Simulation summary

When nickel at the gallium position in hexagonal gallium(III) nitride (charge -1, spin 1, about C1 symmetry, nucleus: Ni with 4 N at 2.01 to 2.03 Å, part of the defect and with the most spin) is calculated with DFT-HSE06 (remark: not checked against measurements), the ⁶¹Ni quadrupole coupling constant is -34.4 MHz and the η is 0.64.